Computed values

According to r²SCAN+rVV10, triclinic C₂₈H₂₈N₂Ni₂O₁₄ [P1̄, #2] has a minimum hydrogen–oxygen bond distance d_min of 0.98 Å, a minimum hydrogen–carbon bond distance d_min of 1.08 Å, a minimum carbon–oxygen bond distance d_min of 1.25 Å, a minimum nitrogen–carbon bond distance d_min of 1.34 Å, a shortest C–C distance of 1.38 Å and a minimum nickel–oxygen bond distance d_min of 1.99 Å.
According to DFT-r2SCAN, tetragonal YNb₂Ir₂ [I4/mmm, #139] has a minimum niobium–iridium bond distance d_min of 2.57 Å and a minimum yttrium–iridium bond distance d_min of 3.39 Å.
At the DFT-r2SCAN level, rhombohedral SrCa₂Pd₈Pt [R3̄m, #166] shows a minimum palladium–platinum bond distance d_min of 2.67 Å, a shortest Pd–Pd distance of 2.68 Å, a minimum calcium–palladium bond distance d_min of 3.08 Å and a minimum strontium–palladium bond distance d_min of 3.11 Å.
At the DFT-r2SCAN level, PdS2O7 [P21/c] shows a minimum sulfur–oxygen bond distance d_min of 1.42 Å and a minimum palladium–oxygen bond distance d_min of 2.01 Å.
At the DFT-r2SCAN level, Ta4CoGe [P4/mcc] shows a shortest Co–Co distance of 2.51 Å, a shortest Ge–Ge distance of 2.51 Å and a minimum tantalum–cobalt bond distance d_min of 2.56 Å.
According to DFT-r2SCAN, tetragonal Ag₂ZnAl [P4/mmm, #123] has a minimum silver–aluminum bond distance d_min of 2.73 Å and a minimum silver–zinc bond distance d_min of 2.73 Å.
At the r²SCAN+rVV10 level, In2SnGeBr6 [P4mm] shows a minimum germanium–bromine bond distance d_min of 2.47 Å, a minimum tin–bromine bond distance d_min of 2.79 Å and a minimum indium–bromine bond distance d_min of 3.33 Å.
At the r²SCAN+rVV10 level, tetragonal CuMnGaTe₄ [P4₁22, #91] shows a minimum copper–tellurium bond distance d_min of 2.54 Å, a minimum manganese–tellurium bond distance d_min of 2.71 Å and a minimum gallium–tellurium bond distance d_min of 2.78 Å.
According to DFT-r2SCAN, Ni2Pd2Zn3 [R-3m] has a shortest Zn–Zn distance of 2.43 Å, a minimum nickel–zinc bond distance d_min of 2.49 Å and a minimum palladium–zinc bond distance d_min of 2.55 Å.
At the DFT-r2SCAN level, Ba2BiHfO6 [I4/m] shows a minimum hafnium–oxygen bond distance d_min of 2.08 Å, a minimum bismuth–oxygen bond distance d_min of 2.23 Å and a minimum barium–oxygen bond distance d_min of 2.81 Å.
According to DFT-r2SCAN, rhombohedral CaCu₂Ga [R3̄m, #166] has a minimum copper–gallium bond distance d_min of 2.45 Å and a minimum calcium–copper bond distance d_min of 2.86 Å.
At the DFT-r2SCAN level, La5Rh4Si10 [P4/mbm] shows a minimum rhodium–silicon bond distance d_min of 2.39 Å, a shortest Si–Si distance of 2.44 Å and a minimum lanthanum–silicon bond distance d_min of 3.04 Å.
At the DFT-r2SCAN level, tetragonal CrMn₂Ni [P4/mmm, #123] shows a minimum manganese–nickel bond distance d_min of 2.54 Å and a minimum chromium–manganese bond distance d_min of 2.60 Å.
According to DFT-r2SCAN, tetragonal Sr₂AgZn₄Si₃ [P4̄m2, #115] has a minimum zinc–silicon bond distance d_min of 2.46 Å, a minimum silver–zinc bond distance d_min of 2.59 Å and a minimum strontium–silicon bond distance d_min of 3.24 Å.
At the r²SCAN+U level, rhombohedral NaCeTi₂O₆ [R32, #155] shows a minimum titanium–oxygen bond distance d_min of 1.95 Å, a minimum cerium–oxygen bond distance d_min of 2.38 Å and a minimum sodium–oxygen bond distance d_min of 2.40 Å.
According to DFT-r2SCAN, Li2CrVS4 [C2/m] has a minimum chromium–sulfur bond distance d_min of 2.42 Å, a minimum vanadium–sulfur bond distance d_min of 2.43 Å and a minimum lithium–sulfur bond distance d_min of 2.58 Å.
According to DFT-r2SCAN, orthorhombic Cu₂Cr₃HfS₈ [Pmna, #53] has a minimum copper–sulfur bond distance d_min of 2.26 Å, a minimum chromium–sulfur bond distance d_min of 2.40 Å and a minimum hafnium–sulfur bond distance d_min of 2.52 Å.
At the DFT-r2SCAN level, Sr3Ga2SbO9 [P-3m1] shows a minimum gallium–oxygen bond distance d_min of 1.96 Å, a minimum antimony–oxygen bond distance d_min of 1.96 Å and a minimum strontium–oxygen bond distance d_min of 2.74 Å.
According to DFT-r2SCAN, orthorhombic La₄SiN₂ [Cmcm, #63] has a minimum lanthanum–nitrogen bond distance d_min of 2.37 Å and a minimum lanthanum–silicon bond distance d_min of 2.95 Å.
According to DFT-r2SCAN, tetragonal Li₃NpO₄ [I4/mmm, #139] has a minimum neptunium–oxygen bond distance d_min of 1.97 Å and a minimum lithium–oxygen bond distance d_min of 2.07 Å.
At the r²SCAN+U level, monoclinic BaNiRu₂O₈ [C2/m, #12] shows a minimum ruthenium–oxygen bond distance d_min of 1.75 Å, a minimum nickel–oxygen bond distance d_min of 1.98 Å and a minimum barium–oxygen bond distance d_min of 2.72 Å.
According to r²SCAN+rVV10, hexagonal Rb₂NaBi [P6₃/mmc, #194] has a minimum sodium–bismuth bond distance d_min of 3.34 Å and a shortest Rb–Rb distance of 3.86 Å.
According to DFT-r2SCAN, orthorhombic Ni₂Ir [Cmcm, #63] has a minimum nickel–iridium bond distance d_min of 2.53 Å and a shortest Ni–Ni distance of 2.54 Å.
At the r²SCAN+rVV10 level, monoclinic Tl₃Tb₂ErSe₆ [C2/m, #12] shows a minimum erbium–selenium bond distance d_min of 2.84 Å, a minimum terbium–selenium bond distance d_min of 2.87 Å and a minimum thallium–selenium bond distance d_min of 3.28 Å.
According to DFT-r2SCAN, Sc2C [P-31m] has a minimum scandium–carbon bond distance d_min of 2.30 Å.
According to r²SCAN+rVV10, ZrPoO [P4/nmm] has a minimum zirconium–oxygen bond distance d_min of 2.19 Å and a minimum zirconium–polonium bond distance d_min of 3.16 Å.
At the DFT-r2SCAN level, tetragonal LaPdCuSb₂ [P4/nmm, #129] shows a minimum copper–antimony bond distance d_min of 2.52 Å, a minimum palladium–antimony bond distance d_min of 2.70 Å and a minimum lanthanum–palladium bond distance d_min of 3.38 Å.
At the r²SCAN+rVV10 level, triclinic C₁₀H₈I₃N₂Sb [P1̄, #2] shows a minimum hydrogen–carbon bond distance d_min of 1.08 Å, a minimum nitrogen–carbon bond distance d_min of 1.34 Å, a shortest C–C distance of 1.38 Å, a minimum nitrogen–antimony bond distance d_min of 2.44 Å, a minimum antimony–iodine bond distance d_min of 2.81 Å and a minimum hydrogen–iodine bond distance d_min of 2.93 Å.
At the r²SCAN+U+rVV10 level, Fe2AuBr8 [C2/m] shows a minimum iron–bromine bond distance d_min of 2.30 Å and a minimum gold–bromine bond distance d_min of 2.54 Å.
At the r²SCAN+rVV10 level, monoclinic C₂H₇I₃N₂O₂ [P2₁/c, #14] shows a minimum hydrogen–nitrogen bond distance d_min of 1.02 Å, a minimum carbon–hydrogen bond distance d_min of 1.10 Å, a minimum carbon–oxygen bond distance d_min of 1.22 Å, a minimum hydrogen–iodine bond distance d_min of 2.76 Å and a shortest I–I distance of 2.94 Å.
At the DFT-r2SCAN level, tetragonal Ni₂CuZn [P4/mmm, #123] shows a minimum nickel–copper bond distance d_min of 2.44 Å and a minimum nickel–zinc bond distance d_min of 2.44 Å.
At the r²SCAN+rVV10 level, Th3Bi4 [I-43d] shows a minimum thorium–bismuth bond distance d_min of 3.28 Å.